{"compound": "HfO₂ in non-crystalline form", "system": "reaction Hf-O + H2 → Hf-H + H-O of one molecule with one Hf-O bond, at one 2 Å bond picked as typical, with the attacked Hf bonded to 5 O, and the leaving O to 4 Hf at angles of 102°, 108° and 123° to the bond, in the product", "method": "r2SCAN+rVV10", "remark": "a learned potential made the glass; other bonds change too; the attacked bond doesn't fully break", "distance of the departing oxygen atom from the attacked hafnium atom [Å]": 2.11, "distance from the molecule-derived attacking H to the attacked Hf site [Å]": 1.91, "distance between the attacking H of the molecule and the transferred H [Å]": 3.21, "distance between the leaving O and the transferred H [Å]": 1.01}
{"compound": "amorphous InGaZnO_x (In/Ga/Zn molar ratio 3/1/2)", "system": "In atom (bonded to 6 O at 2.15 to 2.28 Å), quenched structure 4, no defects", "method": "r²SCAN", "remark": "such values missed their lab check, which had only other elements; a learned potential made the glass", "¹¹⁵In quadrupole coupling C_Q (eQV_zz/h) [MHz]": 164, "electric-field-gradient (EFG) asymmetry η": 0.36}
{"compound": "AlN (wurtzite), Y content 33.3% of cation sites", "system": "no applied stress, one SQS realization with cell contents Al₃₂Y₁₆N₄₈, uniformly poled (one domain)", "method": "HSE06", "remark": "the same calculation in r2SCAN+rVV10 missed its lab check", "d33 [pm/V]": 17.7, "d31 [pm/V]": -7.6, "d15 [pm/V]": -5.1, "d33,f (clamped film, along c) [pm/V]": 9.48}
{"compound": "methylated amorphous SiO2 (a model of SiOCH), with 2.8 Si-CH3 and 1.4 OH per nm²", "system": "RuO4 adsorbed on a full inhibitor layer of bis(dimethylamino)dimethylsilane (bound by SiMe2(NMe2)2 + H* → SiC4H12N* + C2H7N; 0.7 per nm²), 1.45 nm² cell", "method": "transition-state theory on HSE06-D3(BJ)//r2SCAN+rVV10", "remark": "not checked against measurements; one patch of a glass that a learned potential made; the slab may have a lower form; with estimated vibrations", "Arrhenius parameter E_a of molecular desorption at 250 °C [eV]": 0.37, "log10 of the molecular desorption rate constant in s⁻¹ at 150 °C": 11.0, "log10 of the molecular desorption rate constant in s⁻¹ at 250 °C": 11.8, "log10 of the molecular desorption rate constant in s⁻¹ at 350 °C": 12.4}
{"compound": "Ru(0001), with a quarter layer of O in hcp hollows (2×2)", "system": "surface Ru atom (bonded to O and 9 Ru, and to 2 C of the adsorbate; 1.0 Å below the adsorbate-free surface's top heavy atom) beside intact adsorbed benzaldehyde, coverage 0.99 per nm²", "method": "r2SCAN on r2SCAN+rVV10 geometries", "remark": "a bond of the surface opens", "Bader charge on Ru in the ground state [e]": 0.24, "Bader charge on Ru in the core-hole state, including the charge of the hole [e]": -0.07}
{"compound": "*CH₃C(CH₃)N → *CH₃C(CH₂)N + *H on theta-CuAl₂(001) (Al-terminated)", "method": "rev-vdW-DF2", "remark": "not checked against measurements", "reaction energy relative to isolated adsorbed species, without coadsorbate interactions [eV]": 0.19}
{"compound": "antipolar orthorhombic (Pbca) HfO2 with Al on 6.25% of the cation sites and compensating vacancies on 1.56% of the O sites", "system": "clamped to the polar phase's (111) plane at +2% biaxial strain, in its own lowest orientation, one quasi-random Hf30Al2O63 cell", "method": "r2SCAN+rVV10", "effective coordination number of aluminum": 5.1, "average bond length l_av of Al [Å]": 1.931, "effective coordination number of hafnium": 6.6, "average bond length l_av of Hf [Å]": 2.138, "effective coordination number of oxygen": 3.3, "average bond length l_av of O [Å]": 2.122}
{"compound": "N on O's site in amorphous InGaZnO4 (cooled at 3 K/ps)", "system": "at an O site originally bonded to Ga at 1.82 Å, Zn at 1.91 Å, In at 2.07 Å, Fermi level at the conduction band minimum, against ½N2 and ½O2", "method": "HISS", "remark": "a learned potential made the glass; not checked against measurements, and a related check on crystals missed; a single hole may be bound too weakly; one site in one model", "charged-state formation energy (q = 0) [eV]": 4.40}
{"compound": "reactant complex of the gas-phase reaction Al(CH3CH(CH3)O)(CH3)2 + Si(OOH)(OSiH3)3 → Al(OOSi(OSiH3)3)(CH3CH(CH3)O)(CH3) + CH4", "system": "singlet; second reactant: a molecular model of a hydroperoxide; surface modeled: silica", "method": "ωB97M-V//ωB97X-D3(BJ)", "remark": "not checked against measurements", "enthalpy relative to the separated reactants at 298 K [kJ mol⁻¹]": -96.5}
{"compound": "the reaction CHCHCHCHC* → CHCHCCHC* + H* on Co(0001)", "method": "harmonic transition-state theory on RPBE//rev-vdW-DF2", "log10(k_f/s⁻¹) at 200 °C": 6.7, "log10(k_f/s⁻¹) at 300 °C": 7.8, "log10(k_f/s⁻¹) at 400 °C": 8.6, "log10 of the reverse rate coefficient in s⁻¹ per surface site at 300 °C, for unit coverages of the reacting species": 8.7}
{"compound": "diffusion of the N vacancy along the (11-21) twin boundary in WC-type TaN", "method": "RPBE", "remark": "not checked against measurements", "defect segregation energy with respect to bulk TaN (negative = bound) [eV]": -1.38}
{"compound": "Mo (110), bare", "system": "inhibitor layer of hexamethyldisilazane (bound by SiMe3(NHSiMe3) → SiC3H10N* + SiC3H9*), slab cell with a surface area of 1.54 nm²", "method": "rev-vdW-DF2//r2SCAN+rVV10", "remark": "r2SCAN+rVV10 missed its lab check on layers' densities and losses", "number of molecules per unit area at saturation (until sites run out or further molecules gain over 0.8 eV less than the first) [molecules per nm²]": 1.3}
{"compound": "ZnO (wurtzite), Mg content 75% of cation sites", "system": "no applied stress, one SQS realization with cell contents Mg₃₆Zn₁₂O₄₈, uniformly poled (one domain)", "method": "r²SCAN", "remark": "the same calculation in r2SCAN+rVV10 missed its lab check", "d33 [pm/V]": 22.0, "d31 [pm/V]": -9.1, "d15 [pm/V]": -7.6, "d33,f (clamped film, along c) [pm/V]": 10.55}
{"compound": "pseudomorphic W on Rh(111)", "method": "PBEsol", "remark": "the same calculation in r2SCAN+rVV10 missed its lab check on wetting", "formation energy per atom of monolayer 1 relative to the unstrained bulk metal (negative = wetting) [eV]": 0.34, "incremental formation energy per atom of layer 2 vs. unstrained bulk metal [eV]": 0.41, "incremental formation energy per atom of layer 3 vs. unstrained bulk metal [eV]": 0.54, "excess surface energy of the monolayer-covered substrate over the bare substrate, bulk-metal reference [J/m2]": 0.88, "monolayer binding energy per adatom, relative to atoms in vacuum, for the first ML (> 0 if bound) [eV]": 8.80, "energy per atom to bury the first monolayer beneath the top substrate layer [eV]": -0.91}
{"compound": "wurtzite AlN alloyed with Zn and Si at 16.7% and 16.7% of the cation sites, respectively", "system": "(0001) film, 0% epitaxial strain, one Al₃₂Zn₈Si₈N₄₈ SQS supercell", "method": "r2SCAN+rVV10", "remark": "not checked against measurements", "a [Å]": 3.098, "c-axis lattice parameter [Å]": 4.998}
{"compound": "O interstitial in amorphous In-Ga-Zn-O (In:Ga:Zn = 10:1:1)", "system": "peroxide configuration when the defect charge is 0, one O coordinated by Zn (2.10 Å) and In (2.28 Å), the other by three In (2.18, 2.19, 2.37 Å)", "method": "HISS", "remark": "a learned potential made the glass; not checked against measurements, and a related check on crystals missed; one site in one model; includes a lasting rearrangement of the glass", "(0/2−) CTL below the CBM [eV]": 0.92, "(0/2−) CTL above the VBM [eV]": 2.08}
{"compound": "Pt", "space_group": "Fm-3m", "system": "N migration by the interstitial mechanism", "method": "r2SCAN+rVV10 on rescaled r2SCAN geometries", "remark": "the same calculation in r2SCAN missed its lab check on diffusivities; run without spin, though r2SCAN would give the crystal moments", "activation barrier for 3D migration neglecting zero-point vibrational energy [eV]": 1.82, "energy barrier to diffusion in 3D with zero-point vibrational energy from r2SCAN [eV]": 1.78}
{"compound": "(2,4-dimethylpentadienyl)(ethylcyclopentadienyl)ruthenium adsorbed on Si(100)-(2×1), with one H on each dimer atom", "system": "non-dissociative adsorption, θ = 0.85 nm⁻²", "method": "ωB97M-V//r2SCAN+rVV10", "remark": "not checked against measurements", "E_ads (negative for stable adsorption) [eV]": -0.76}
{"compound": "gas-phase reaction ReH(CO)5 → ReH(CO)4 + CO", "method": "a collision-limit estimate on PBE0-D3(BJ)", "remark": "not checked against measurements", "upper bound on log10(k∞/s⁻¹) at 200 °C": -3.8, "upper bound on log10(k∞/s⁻¹) at 300 °C": 0.2, "upper bound on log10(k∞/s⁻¹) at 400 °C": 2.9}
{"compound": "amorphous InGaZnO_x (In/Ga/Zn molar ratio 1/2/1)", "system": "In atom (bonded to 5 O; to 6 O without the defect; 3.83 Å from the defect) at interstitial H (charge -1; as a hydroxyl; nearest metals Ga at 2.3 Å, In at 2.5 Å, Ga at 2.6 Å, In at 2.8 Å and Ga at 2.9 Å)", "method": "r²SCAN", "remark": "such values missed their lab check, which had only other elements; a learned potential made the glass; it may ionize in a larger cell; metals trap two of the electrons, and in HSE06 such forms are almost never as stable as charge +1; includes a lasting rearrangement of the glass", "¹¹⁵In quadrupole coupling C_Q (eQV_zz/h) [MHz]": 180, "electric-field-gradient (EFG) asymmetry η": 0.76}
{"compound": "VSi₂ (vanadium disilicide)", "space_group": "P6₂22, #180", "system": "free-standing (0001) nanofilm (thickness 0.42 nm), conduction along [112̄0] at 300 K, 2 atomic planes thick", "method": "RPBE on rescaled r2SCAN geometries", "remark": "not checked against measurements", "ballistic Landauer conductance per unit width at μ − E_F = -0.2 eV [G₀/nm]": 2.83, "ballistic Landauer conductance per unit width at μ − E_F = -0.1 eV [G₀/nm]": 1.98, "ballistic Landauer conductance per unit width at μ − E_F = +0.1 eV [G₀/nm]": 2.45, "ballistic Landauer conductance per unit width at μ − E_F = +0.2 eV [G₀/nm]": 2.93}
{"compound": "Si-terminated NiSi₂(111) slab with S substituted at one Si site 3.0 Å below the surface", "method": "rev-vdW-DF2", "remark": "this method missed its lab check on pure metals", "ΔE for host + H₂S(g) → host with S replacing one Si + H₂(g) + Si(s) [eV]": 1.11, "seg. energy (ref. like site at depth 4.6 Å, negative favors this site) [eV]": 0.06}
{"compound": "fcc Cu(100) with 10.8 × 10¹⁴ O atoms/cm², randomly deposited and annealed", "system": "averaged over 2 configurations, surface cell area 102 Å²", "method": "LAK + Boltzmann transport", "remark": "the same calculation in r2SCAN missed its lab check; some of the deposited atoms didn't stay", "diffusivity of surface scattering, 1 - p (0 if perfectly specular)": 0.502, "resistivity increase due to surface scattering times film thickness, per surface, for thick films [μΩ cm nm]": 5.72}
{"compound": "neutral Ti atom interacting with a neutral Cd atom in vacuum", "system": "lowest electronic state found, relative to the separated-atom limit", "method": "scalar-relativistic LDA", "remark": "not checked against measurements", "V(r = 2.2 Å) [eV]": 0.134, "V(r = 2.4 Å) [eV]": -0.541, "V(r = 2.6 Å) [eV]": -0.780}